According to HSE06 on r2SCAN geometries, a Zn atom (bonded to 4 O at 1.92 to 2.10 Å) in a-InGaZnO (In:Ga:Zn = 2:1:3) (sample 7, generated by quenching, no defect introduced) (remark: such values missed their lab check; a learned potential made the glass) has a ⁶⁷Zn quadrupole coupling C_Q (eQV_zz/h) of 29.4 MHz.
At the HSE06 on r2SCAN geometries level, a Zn atom (bonded to 4 O at 1.87 to 2.10 Å) in a-InGaZnO (In:Ga:Zn = 1:3:2) (sample 6, generated by quenching, no defect introduced) (remark: such values missed their lab check; a learned potential made the glass) shows a ⁶⁷Zn quadrupole coupling C_Q (eQV_zz/h) of -27.3 MHz.
At the LAK on r2SCAN geometries level, a Zn atom (bonded to 4 O; 3.03 Å from the defect) at an O vacancy holding one H (charge -1; as H on metal; the missing O was bonded to 1 In, 1 Ga and 2 Zn; nearest metals Ga at 1.5 Å, Zn at 1.9 Å, In at 2.0 Å, Zn at 2.7 Å and Zn at 2.8 Å) in a-InGaZnO (In:Ga:Zn = 5:1:6) (remark: such values missed their lab check; a learned potential made the glass; it may ionize in a larger cell; metals trap two of the electrons, and in HSE06 such forms are almost never as stable as charge +1) shows a ⁶⁷Zn quadrupole coupling C_Q (eQV_zz/h) of -20.1 MHz.
According to DFT-r2SCAN, a Zn atom (bonded to 5 O; 2.06 Å from the defect) at an O vacancy with one H 4.0 Å away (charge -1; as H on metal; the missing O was bonded to 2 In and 2 Zn; the metals nearest to the vacant site are Ga at 1.6 Å, In at 1.6 Å, Zn at 2.1 Å, Ga at 3.2 Å and Zn at 3.4 Å) in amorphous In-Ga-Zn oxide (In:Ga:Zn = 3:1:1) (remark: such values missed their lab check; a learned potential made the glass; it may ionize in a larger cell; metals trap two of the electrons, and in HSE06 such forms are almost never as stable as charge +1) has a ⁶⁷Zn quadrupole coupling C_Q (eQV_zz/h) of -35.5 MHz and an asymmetry η_Q of the quadrupole coupling tensor of 0.48.
According to DFT-r2SCAN, a Zn atom (bonded to 4 O; to 5 O without the defect; 2.54 Å from the defect) at an O vacancy (charge +2; the missing O was bonded to 2 In and 2 Zn; nearest metals Zn at 2.1 Å, In at 2.3 Å, Zn at 2.5 Å, In at 3.0 Å and In at 3.6 Å) in amorphous In-Zn oxide (In:Zn = 1:1) (remark: such values missed their lab check; a learned potential made the glass; includes a lasting rearrangement of the glass) has a ⁶⁷Zn quadrupole coupling C_Q (eQV_zz/h) of 18.6 MHz and an asymmetry η_Q of the quadrupole coupling tensor of 0.63.
According to DFT-r2SCAN, a Zn atom (bonded to 5 O at 1.96 to 2.37 Å) in a-GaZnO (Ga:Zn = 1:5) (sample 3, generated by quenching, no defect introduced) (remark: such values missed their lab check; a learned potential made the glass) has a ⁶⁷Zn quadrupole coupling C_Q (eQV_zz/h) of -10.4 MHz and an asymmetry η_Q of the quadrupole coupling tensor of 0.46.
At the LAK on r2SCAN geometries level, a Zn atom (neighbours O at 1.89, 1.90, 2.07 and 2.12 Å; nearest metal Zn at 2.89 Å; 2.42 Å from the defect) at interstitial H (charge +1; as a hydroxyl; nearest metals Zn at 2.4 Å, Zn at 2.5 Å, In at 2.7 Å, In at 2.7 Å and Zn at 3.0 Å) in a-InZnO (In:Zn = 1:2) (remark: such values missed their lab check; a learned potential made the glass) shows a ⁶⁷Zn quadrupole coupling C_Q (eQV_zz/h) of -30.5 MHz and an asymmetry η_Q of the quadrupole coupling tensor of 0.39.
At the DFT-r2SCAN level, a Zn atom (bonded to 3 O and 1 H; to 4 O without the defect; 1.64 Å from the defect) at an O vacancy holding one H (charge -1; as H on metal; the missing O was bonded to 1 Ga and 2 Zn; nearest metals Zn at 1.6 Å, Ga at 1.6 Å, Zn at 2.6 Å, Zn at 2.7 Å and Zn at 3.4 Å) in a-InGaZnO (In:Ga:Zn = 2:1:1) (remark: such values missed their lab check; a learned potential made the glass; it may ionize in a larger cell; metals trap two of the electrons, and in HSE06 such forms are almost never as stable as charge +1) shows a ⁶⁷Zn quadrupole coupling C_Q (eQV_zz/h) of 14.4 MHz and an asymmetry η_Q of the quadrupole coupling tensor of 0.15.
At the DFT-r2SCAN level, a Zn atom (bonded to 4 O; 2.22 Å from the defect) at an O vacancy (charge +2; the missing O was bonded to 2 In and 2 Zn; nearest metals In at 2.2 Å, Zn at 2.2 Å, In at 2.4 Å, Zn at 2.5 Å and Zn at 3.2 Å) in amorphous In-Zn oxide (In:Zn = 1:5) (remark: such values missed their lab check; a learned potential made the glass; the structure isn't a minimum in HSE06) shows a ⁶⁷Zn quadrupole coupling C_Q (eQV_zz/h) of 32.3 MHz and an asymmetry η_Q of the quadrupole coupling tensor of 0.09.
According to DFT-r2SCAN, a Zn atom (bonded to 4 O; 3.24 Å from the defect) at interstitial H (charge -1; as H on metal; nearest metals Zn at 1.6 Å, Zn at 2.0 Å, Zn at 2.7 Å, Zn at 2.9 Å and Zn at 3.0 Å) in a-GaZnO (Ga:Zn = 1:2) (remark: such values missed their lab check; a learned potential made the glass; usually not the lowest form at this charge; includes a lasting rearrangement of the glass) has a ⁶⁷Zn quadrupole coupling C_Q (eQV_zz/h) of 37.0 MHz and an asymmetry η_Q of the quadrupole coupling tensor of 0.52.
According to DFT-r2SCAN, a Zn atom (bonded to 4 O; 3.65 Å from the defect) at an O vacancy holding one H (charge +1; as H on metal; the missing O was bonded to 3 Ga; nearest metals Ga at 1.8 Å, Ga at 2.3 Å, Ga at 3.1 Å, Zn at 3.1 Å and Ga at 3.5 Å) in a-GaZnO (Ga:Zn = 5:1) (remark: such values missed their lab check; a learned potential made the glass) has a ⁶⁷Zn quadrupole coupling C_Q (eQV_zz/h) of 30.1 MHz and an asymmetry η_Q of the quadrupole coupling tensor of 0.56.
At the HSE06 on r2SCAN geometries level, a Zn atom (bonded to 4 O; 3.32 Å from the defect) at an O vacancy (charge 0; the missing O was bonded to 2 Ga and 1 Zn; nearest metals Ga at 1.2 Å, Ga at 1.7 Å, Zn at 2.7 Å, Ga at 3.1 Å and Zn at 3.3 Å) in amorphous Ga-Zn oxide (Ga:Zn = 1:1) (remark: such values missed their lab check; a learned potential made the glass) shows a ⁶⁷Zn quadrupole coupling C_Q (eQV_zz/h) of 36.0 MHz.
According to LAK on r2SCAN geometries, a Zn atom (bonded to 5 O; to 6 O without the defect; 3.42 Å from the defect) at an O vacancy (charge 0; the missing O was bonded to 3 Ga; nearest metals Ga at 1.5 Å, Ga at 1.9 Å, Ga at 2.2 Å, Ga at 3.1 Å and Zn at 3.4 Å) in amorphous Ga-Zn oxide (Ga:Zn = 2:1) (remark: such values missed their lab check; a learned potential made the glass; includes a lasting rearrangement of the glass) has a ⁶⁷Zn quadrupole coupling C_Q (eQV_zz/h) of 17.8 MHz.
According to DFT-r2SCAN, a Zn atom (bonded to 4 O; to 5 O without the defect; 3.62 Å from the defect) at an O vacancy (charge +2; the missing O was bonded to 2 In and 1 Zn; nearest metals In at 1.7 Å, In at 2.4 Å, Zn at 2.8 Å, Ga at 3.1 Å and Zn at 3.5 Å) in amorphous In-Ga-Zn oxide (In:Ga:Zn = 2:1:2) (remark: such values missed their lab check; a learned potential made the glass) has a ⁶⁷Zn quadrupole coupling C_Q (eQV_zz/h) of -21.3 MHz and an asymmetry η_Q of the quadrupole coupling tensor of 0.87.
At the HSE06 on r2SCAN geometries level, a Zn atom (bonded to 4 O; 3.12 Å from the defect) at interstitial H (charge +1; as a hydroxyl; nearest metals In at 2.6 Å, In at 2.7 Å, In at 2.8 Å, In at 2.9 Å and Ga at 3.1 Å) in a-InGaZnO (In:Ga:Zn = 4:2:3) (remark: such values missed their lab check; a learned potential made the glass) shows a ⁶⁷Zn quadrupole coupling C_Q (eQV_zz/h) of 27.9 MHz.
According to DFT-r2SCAN, a Zn atom (bonded to 4 O at 1.84 to 2.14 Å) in a-InGaZnO (In:Ga:Zn = 1:2:1) (sample 6, generated by quenching, no defect introduced) (remark: such values missed their lab check; a learned potential made the glass) has a ⁶⁷Zn quadrupole coupling C_Q (eQV_zz/h) of -32.8 MHz and an asymmetry η_Q of the quadrupole coupling tensor of 0.65.